DFT results

## gaseous TeOF3, name: trifluorooxotellurium
binary-encounter-Bethe (BEB) theory on Hartree-Fock orbitals with an ωB97M-V threshold results
remark: not checked against measurements
σ_max (total electron-impact ionization): 7.17 Å²
electron ionization (EI) cross-section peak energy: 111 eV

## gaseous ZrCl(NH2)3, name: triamidochlorozirconium
binary-encounter-Bethe (BEB) theory on Hartree-Fock orbitals with an ωB97M-V threshold results
remark: not checked against measurements; Hartree-Fock's electronic state may differ from DFT's
σ_max (total electron-impact ionization): 14.9 Å²
electron ionization (EI) cross-section peak energy: 76 eV

## gaseous ZrHCl2, name: dichlorohydridozirconium
binary-encounter-Bethe (BEB) theory on Hartree-Fock orbitals with an ωB97M-V threshold results
remark: not checked against measurements; Hartree-Fock's electronic state may differ from DFT's
σ_max (total electron-impact ionization): 11.0 Å²
electron ionization (EI) cross-section peak energy: 68 eV

## gaseous ZrEtCl2, name: dichloro(ethyl)zirconium
binary-encounter-Bethe (BEB) theory on Hartree-Fock orbitals with an ωB97M-V threshold results
remark: not checked against measurements; Hartree-Fock's electronic state may differ from DFT's
σ_max (total electron-impact ionization): 16.1 Å²
electron ionization (EI) cross-section peak energy: 70 eV

## gaseous MoI, name: molybdenum monoiodide
binary-encounter-Bethe (BEB) theory on Hartree-Fock orbitals with an ωB97M-V threshold results
remark: not checked against measurements; its ionization threshold is unsure; Hartree-Fock's electronic state may differ from DFT's
σ_max (total electron-impact ionization): 12.1 Å²
electron ionization (EI) cross-section peak energy: 54 eV

## gaseous SnHCl3, name: trichlorohydridotin
binary-encounter-Bethe (BEB) theory on Hartree-Fock orbitals with an ωB97M-V threshold results
σ_max (total electron-impact ionization): 12.8 Å²

## gaseous CrOF2, name: difluorooxochromium
binary-encounter-Bethe (BEB) theory on Hartree-Fock orbitals with an ωB97M-V threshold results
remark: not checked against measurements; Hartree-Fock's electronic state may differ from DFT's
σ_max (total electron-impact ionization): 5.76 Å²
electron ionization (EI) cross-section peak energy: 122 eV

## gaseous n-C3F7OCH3, name: heptafluoropropyl methyl ether
binary-encounter-Bethe (BEB) theory on Hartree-Fock orbitals with an ωB97M-V threshold results
σ_max (total electron-impact ionization): 14.0 Å²

## gaseous IrBr(CO)3, name: bromotricarbonyliridium
binary-encounter-Bethe (BEB) theory on Hartree-Fock orbitals with an ωB97M-V threshold results
remark: not checked against measurements; Hartree-Fock's electronic state may differ from DFT's
σ_max (total electron-impact ionization): 16.6 Å²
electron ionization (EI) cross-section peak energy: 82 eV

## gaseous V(O)Me3, name: trimethyloxovanadium
binary-encounter-Bethe (BEB) theory on Hartree-Fock orbitals with an ωB97M-V threshold results
remark: not checked against measurements; Hartree-Fock's electronic state may differ from DFT's
σ_max (total electron-impact ionization): 13.9 Å²
electron ionization (EI) cross-section peak energy: 78 eV

## gaseous Si(CF3)3, name: tris(trifluoromethyl)silicon
binary-encounter-Bethe (BEB) theory on Hartree-Fock orbitals with an ωB97M-V threshold results
remark: not checked against measurements
σ_max (total electron-impact ionization): 14.2 Å²
electron ionization (EI) cross-section peak energy: 120 eV

## gaseous Pd(PMe3), name: (trimethylphosphine)palladium
binary-encounter-Bethe (BEB) theory on Hartree-Fock orbitals with an ωB97M-V threshold results
remark: not checked against measurements; Hartree-Fock's electronic state may differ from DFT's
σ_max (total electron-impact ionization): 19.7 Å²
electron ionization (EI) cross-section peak energy: 72 eV